| Formula | Space group | System | Theory | Remark | Defect formation energy [eV] |
|---|---|---|---|---|---|
| ScIn$_{2}$S$_{4}$ | No. 74 | neutral In vacancy (4-fold site), 28-atom simulation cell, with respect to the elemental phases | r²SCAN | - | -0.7 |
| MnRh$_{2}$TeO$_{8}$ | No. 10 | neutral O vacancy (next to 2 Rh and 1 Te), 24-atom simulation cell, with respect to the elemental phases | r2SCAN+rVV10 | doubtful: it includes the strain energy of another functional's geometry | 2.8 |
| ordered Ge$_{0.75}$Si$_{0.25}$ | No. 8 | neutral antisite Si on the Ge sublattice (site 5 of 12), 64-site supercell, μ_Si at the Si-rich limit | GGA-PBEsol | - | 0.0 |
| In$_{7}$GaP$_{7}$Sb | No. 8 | neutral In self-interstitial, 32-atom simulation cell, with respect to the elemental phases | HSE | doubtful: it includes the strain energy of another functional's geometry | 3.5 |
| HfWTi2O8 | Cmmm | neutral Ti vacancy, 24-atom cell, from the pure elements | HSE | doubtful: it includes the strain energy of another functional's geometry | 3.7 |
| TaNi4P2 | P42/mnm | neutral Ni vacancy, 28-atom cell, from the pure elements | r²SCAN | - | 0.7 |
| RhZn2Ga | P4/mmm | neutral Zn vacancy, 32-atom cell, from the pure elements | r2SCAN+rVV10 | doubtful | 0.6 |
| TiTa$_{2}$Nb$_{3}$Ru$_{6}$ | No. 107 | neutral Ta vacancy (next to 1 Nb, 8 Ru, 4 Ta and 1 Ti), 24-atom simulation cell, with respect to the elemental phases | MS0 | doubtful: it includes the strain energy of another functional's geometry | 2.4 |